Computed values

## Ta5Ru3 in P4/mmm, (110) surface, 9.0 Å film
r²SCAN results
electron work function: 4.40 eV

## chromic oxide in #71, (010) slab, slab thickness = 7.7 Å
TPSS results
remark: not the ground state
largest single-site spin moment (m_max): 2.862 μ_B

## GdRuO₄ in #14
SevenNet-l3i5 (machine-learned potential) results
remark: not the ground state
atomic volume: 12.6 Å3/atom

## Sr₂Au₂PAs in #187, (112̄0) slab, slab thickness = 11.0 Å
optB88-vdW results
remark: doubtful: it includes the strain energy of another functional's geometry
surface energy γ: 0.93 J/m²